DFT results

Compound	Symmetry	System	Theory	Remark	Result
gaseous CF3CH2⁻	-	singlet, anion of: 2,2,2-trifluoroethyl radical	ωB97X-D3(BJ)	-	R_C–C 1.424 Å; length of the C–H bond 1.091 Å; minimum C-F bond length 1.380 Å; max. C-F bond distance 1.460 Å
gas-phase reaction Ti(CF3)(OMe)3 → Ti(OMe)3 + CF3	-	-	ωB97M-V//PBE0-D3(BJ)	-	bond dissociation enthalpy at 298 K 251.1 kJ/mol; ΔrG (298 K, 1 bar) 188 kJ/mol; ΔrG (500 K, 1 bar) 143 kJ/mol; ΔrG (700 K, 1 bar) 99 kJ/mol
a-In-Zn-O (cation ratio In:Zn = 1:2)	-	In atom (neighbours O at 2.13, 2.14, 2.14, 2.21, 2.21 and 2.51 Å; nearest metal Zn at 3.14 Å; 4.32 Å from the defect) at interstitial H (charge 0; as H on metal; nearest metals Zn at 1.7 Å, Zn at 1.8 Å, Zn at 2.9 Å, In at 3.1 Å and Zn at 3.2 Å)	r2SCAN	a learned potential made the glass; this method's Ga and In couplings were 30 to 70% too small in two measured radicals; the isotropic part lacks core polarization; this form is never the stable one in HSE06	¹¹⁵In Fermi contact hyperfine coupling -38.8 MHz; principal hyperfine parameter Aii of ¹¹⁵In (smallest in magnitude) -38.5 MHz; intermediate-magnitude principal value of the ¹¹⁵In hyperfine tensor -38.9 MHz; ¹¹⁵In hyperfine interaction along the principal axis of strongest coupling -39.2 MHz
the aqueous cleavage of the Ge-Si bond of Ge(GeH3)2(OH)-SiH3 (a cluster model of SiGe) by OH⁻	-	3 further explicit waters, etchant at 1 mol/L, associative path	PBE0-D3(BJ)/SMD//B3LYP-D4	this method missed its lab check; the change with temperature is unreliable; ωB97M-V's barriers for Ge and SiGe are far above those from measured etch rates	log₁₀(k_TST/s⁻¹) per bond (80 °C, [etchant] = 1 M) -1.5
encounter complex in the gas-phase protolytic reaction of MoO2Cl2 with H2O2 yielding MoO2(OOH)Cl and HCl	-	calculated as a singlet	PBE0-D3(BJ)//ωB97X-D3(BJ)	not checked against measurements	ΔH_298 with respect to the isolated reactants -32.2 kJ/mol
low quartz (silicon(IV) oxide)	-	C–B defect pair (C_O–B_Si), most favourable atomic arrangement for each defect charge	HSE06	not checked against measurements	P_min (q = +1, EF at VBM), lowest principal value of the elastic dipole tensor Pij (P > 0 for expansion) -19.1 eV; middle principal elastic dipole moment at charge +1, Fermi level at VBM (sign convention: positive expands the crystal) -1.1 eV; largest elastic dipole eigenvalue at charge +1, Fermi energy at the valence-band maximum (positive if the lattice expands) 6.8 eV
gaseous PbCl3⁻	-	singlet, anion of: lead trichloride	ωB97X-D3(BJ)	-	harmonic vibrational wavenumber (mode 1 of 6, in increasing order) 82 cm⁻¹; harmonic vibrational wavenumber (mode 2 of 6, in increasing order) 83 cm⁻¹; harmonic vibrational wavenumber (mode 3 of 6, in increasing order) 93 cm⁻¹; harmonic vibrational wavenumber (mode 4 of 6, in increasing order) 255 cm⁻¹; harmonic vibrational wavenumber (mode 5 of 6, in increasing order) 256 cm⁻¹; harmonic vibrational wavenumber (mode 6 of 6, in increasing order) 285 cm⁻¹
a-In–Ga–Zn–O with cation ratio In:Ga:Zn = 1:1:4	-	Zn atom (bonded to 4 O at 1.91 to 2.13 Å), undefected host, quenched structure no. 4	r2SCAN with semicore states	such values missed their lab check; a learned potential made the glass	C_Q(⁶⁷Zn) 23.7 MHz
amorphous In-Zn oxide (In:Zn = 5:1)	-	Zn atom (bonded to 4 O; 3.27 Å from the defect) at interstitial H (charge -1; as H on metal; nearest metals In at 1.9 Å, In at 2.0 Å, In at 2.2 Å, In at 3.2 Å and Zn at 3.3 Å)	HSE06 on r2SCAN geometries	such values missed their lab check; a learned potential made the glass; usually not the lowest form at this charge	C_Q(⁶⁷Zn) -16.3 MHz
the reaction Ti(NH3)Cp2* → TiCp2* + NH3* on N/Ti-terminated TiN(100)	-	-	RPBE//rev-vdW-DF2	the barrier may be far too high, as the path may not begin at the reactant's lowest pose; the top lies below the separated reactants or products	activation energy (Ea) relative to the adsorbed reactant state -0.22 eV
CH2OH(ads) → CH2(ads) + OH(ads) on Al3Ti(110) with Al termination	-	-	harmonic transition-state theory on rev-vdW-DF2	this method missed its lab check on barriers	log10 kf(200 °C) in s⁻¹ 7.5; log10 kf(300 °C) in s⁻¹ 8.4; log10 kf(400 °C) in s⁻¹ 9.1; log10 kb (s⁻¹ per site, unit coverages) at 300 °C -5.1
Si (elemental silicon)	P63/mmc, No. 194	prismatic stacking fault on (11-20), translation 1/2[1-101], fault repeat distance of 31 Å	TASK on r2SCAN geometries	not checked against measurements	computed bandgap narrowing 0.083 eV; valence band maximum relative to that of the perfect crystal 0.051 eV; conduction band minimum relative to that of the pristine bulk -0.032 eV